## Bi3S4 in R-3m, -0.8% biaxial strain in the (0001) plane
r2SCAN+D3(BJ) results
strain normal to the (0001) plane: 1.159 %